compound; theory; remark; result
film of P63/mmc La(0001) on Pnma YScO3(110); r²SCAN+rVV10; this method failed a lab check: work of separation; separation work 1.63 J/m^2
Tl(0001) on InTaO4(010) (wolframite structure); r²SCAN+rVV10; this method failed a lab check: a work of adhesion's change between two substrates; "ideal work of separation (W_sep) 0.680 J/m^2; work of adhesion (lesser of the work of separation and twice the metal surface energy) 0.677 J/m^2; Young contact angle θY 63.7 °"